We ran r2SCAN with HSE06 band edges on substitutional Cl on the O site in ordered Mg0.25Zn0.75O (space group Cm) (on the 2a site, fractional coordinates 0.31, 0, 0.3) and found that its (0/+) level relative to the valence band maximum is 3.02 eV and its (0/+) level's depth below the conduction band minimum is 0.05 eV.

When substitutional Nb on the Ce site in zircon-type cerium(IV) orthosilicate is calculated with DD-RSH-CAM (remark: further charges may be stable), the (0/+) level relative to the valence band maximum is 3.32 eV and the (0/+) level's depth below the conduction band minimum is 2.11 eV.

When substitutional F on the Te site in ordered Cd0.875Zn0.125Te (space group F-43m) (atomic position 16e: 0.38, 0.38, 0.38) is calculated with r2SCAN+rVV10 with HSE06 band edges, the (-/+) level relative to the valence band maximum is 1.06 eV and the (-/+) level's depth below the conduction band minimum is 0.55 eV.

When an In antisite on the Ba site in Ba3In2O6 (space group I4/mmm) (on the 2a site, fractional coordinates 0, 0, 0) is calculated with r2SCAN with HSE06 band edges, the (0/+) level relative to the valence band maximum is 2.09 eV and the (0/+) level's depth below the conduction band minimum is 0.01 eV.

When the K vacancy in dipotassium disilicate (K2Si2O5) (space group Cc) (on the 4a site, fractional coordinates 0.16, 0.22, 0.6) is calculated with HSE06 (remark: further charges may be stable), the (-/0) level relative to the valence band maximum is 0.79 eV and the (-/0) level's depth below the conduction band minimum is 5.38 eV.

When substitutional Mo on the As site in barium hexafluoroarsenate (Ba(AsF6)2) (space group P1) (on the 1a site, fractional coordinates 0.49, 0.54, 0.26) is calculated with r2SCAN+rVV10 with HSE06 band edges, the (0/+) level relative to the valence band maximum is 4.01 eV, the (0/+) level's depth below the conduction band minimum is 4.05 eV, the (-/0) level relative to the valence band maximum is 6.51 eV and the (-/0) level's depth below the conduction band minimum is 1.54 eV.

We ran HSE06 on the Hf-P pair (Hf_Si–P_Si) in β-trisilicon tetranitride (space group P6_3/m) (remark: some electrons of Hf_Si–P_Si(-5) may be the host's own; Hf_Si–P_Si(-5) may not be converged) and found that its (5-/3-) level relative to the valence band maximum is 5.34 eV and its (5-/3-) level's depth below the conduction band minimum is 0.43 eV.

When substitutional O on the S site in CsDyS4 (space group P4/nbm) is calculated with r2SCAN+rVV10 with HSE06 band edges (remark: further charges may be stable; 4f levels left out), the (2-/0) level relative to the valence band maximum is 0.91 eV and the (2-/0) level's depth below the conduction band minimum is 1.09 eV.

When Ga on Si's site next to Si on C's site in 4H-SiC (space group P63mc) is calculated with r2SCAN (remark: Ga_Si–Si_C(+5) can rearrange into a lower defect; Ga_Si–Si_C(+5) may not be converged; Ga_Si–Si_C(+1) can rearrange into a lower defect; Ga_Si–Si_C can rearrange into a lower defect), the (+/5+) level relative to the valence band maximum is -0.41 eV.

We ran DD-RSH-CAM on substitutional Li on the Mg site in YMgInS4 (space group Imma) and found that its (-/3+) level relative to the valence band maximum is 0.91 eV and its (-/3+) level's depth below the conduction band minimum is 1.31 eV.

When Sn vacancy in stannite Cu2CdSnS4 (space group I-42m) is calculated with r2SCAN with HSE06 band edges, the (+/2+) level relative to the valence band maximum is 0.26 eV and the (+/2+) level's depth below the conduction band minimum is 0.81 eV.

When substitutional Nb on the Th site in TlCuThSe3 (space group Cmcm) is calculated with HSE06, the (0/+) level relative to the valence band maximum is 0.82 eV, the (0/+) level's depth below the conduction band minimum is 1.43 eV, the (-/0) level relative to the valence band maximum is 1.21 eV, the (-/0) level's depth below the conduction band minimum is 1.05 eV, the (2-/-) level relative to the valence band maximum is 1.93 eV and the (2-/-) level's depth below the conduction band minimum is 0.32 eV.